Calculated properties

Q: What does GGA-PBEsol give for GeS (R3m, #160)?
A: The lowest zone-center optical phonon frequency (negative if imaginary) is 88.79 1/cm.